Calculated properties

Crystal & Symmetry & Case & Theory & Remark & Density of states within about 0.4 eV of the Fermi level [states/eV per atom] & Spin polarisation near the Fermi level [%] & Net spin moment of the cell [μB] & Largest spin moment on one atom [μB] \\
\hline
VCrMnGe & No. 216 & neutral chromium antisite on the vanadium site, 32-atom supercell & DFT (PBEsol) & doubtful & 0.761 & -53.74 & 14.31 & 1.295 \\